Calculated properties

GeSi$_{4}$C (Imm2, no. 44), uniaxial strain ∥ [010]: +2.4%; r2SCAN; volume: 17 Å³ per atom